Relaxed structures from a DFT study of the gas-phase protolysis Al(OH)2Cl + H2O → Al(OH)3 + HCl

They can include metastable forms and fragments. Learned potentials proposed many of the starting structures.

The reactants' complex (1 Al, 1 Cl, 4 H and 3 O atoms, singlet), relaxed in ωB97X-D3(BJ):
9
pbc="F F F"
Al 0.011 0.085 0.455
Cl 0.416 2.164 0.728
O 1.039 -0.993 1.277
H 1.825 -0.694 1.737
O -1.606 -0.406 0.156
H -2.13 -0.911 0.78
O 0.37 0.047 -1.475
H -0.486 -0.229 -1.847
H 0.562 0.937 -1.811
